First-principles data

| compound | symmetry | theory | result |
|---|---|---|---|
| AcPdTeO6 | #163 | DFT-HSE06 | calculated smallest valence-to-conduction band separation at the same k-point 2.12 eV |
| Tl2ZnGeS4 | #121 | DFT-HSE06 | calculated smallest valence-to-conduction band separation at the same k-point 1.24 eV; calculated electronic band gap Eg with SOC included 1.03 eV; calculated lowest direct bandgap including spin-orbit interaction 1.03 eV |
| Na2Tl2PtO6 | #12 | DFT-HSE06 | calculated smallest valence-to-conduction band separation at the same k-point 2.51 eV; calculated electronic band gap Eg with SOC included 2.19 eV; calculated lowest direct bandgap including spin-orbit interaction 2.46 eV |
| KGaBiH | #156 | DFT-HSE06 | calculated smallest valence-to-conduction band separation at the same k-point 0.45 eV; calculated electronic band gap Eg with SOC included 0.00 eV |
| ReO3-type CaZrF6 | - | DFT-HSE06 | calculated smallest valence-to-conduction band separation at the same k-point 9.26 eV; calculated electronic band gap Eg with SOC included 9.22 eV |
| LiBaCrF6 | #14 | r²SCAN+U | calculated smallest valence-to-conduction band separation at the same k-point 4.14 eV |
| Cs2KScSb2 | #72 | DFT-HSE06 | calculated smallest valence-to-conduction band separation at the same k-point 1.80 eV; calculated electronic band gap Eg with SOC included 1.76 eV; calculated lowest direct bandgap including spin-orbit interaction 1.77 eV |
| Li2VO2F | #12 | DFT-HSE06 | calculated smallest valence-to-conduction band separation at the same k-point 3.03 eV |
| CsRb2KAu4 | R-3m | DFT-r2SCAN | calculated smallest valence-to-conduction band separation at the same k-point 1.82 eV; calculated electronic band gap Eg with SOC included 0.56 eV |
| C32H36N2 | P-1 | DFT-HSE06 | calculated smallest valence-to-conduction band separation at the same k-point 2.43 eV; calculated electronic band gap Eg with SOC included 2.13 eV |
| Ba2PtZrO6 | Fm-3m | GW (G₀W₀@r²SCAN) | calculated smallest valence-to-conduction band separation at the same k-point 3.57 eV; quasiparticle renormalization factor Z at the VBM 0.76; quasiparticle residue at the bottom of the conduction band 0.79; calculated electronic band gap Eg with SOC included 3.45 eV; calculated lowest direct bandgap including spin-orbit interaction 3.47 eV |
| C24H24N2O2 | #2 | DFT-HSE06 | calculated smallest valence-to-conduction band separation at the same k-point 4.33 eV; calculated electronic band gap Eg with SOC included 4.28 eV |
| C17H15ClO3S | P-1 | DFT-HSE06 | calculated smallest valence-to-conduction band separation at the same k-point 4.25 eV; calculated electronic band gap Eg with SOC included 4.22 eV |
| K4P2O7 | #194 | DFT-HSE06 | calculated smallest valence-to-conduction band separation at the same k-point 5.43 eV; calculated electronic band gap Eg with SOC included 5.43 eV |
| KZnScCl6 | #163 | DFT-HSE06 | calculated smallest valence-to-conduction band separation at the same k-point 5.33 eV; calculated electronic band gap Eg with SOC included 5.30 eV |
| Ag3AuCl8 | #12 | DFT-HSE06 | calculated smallest valence-to-conduction band separation at the same k-point 0.99 eV |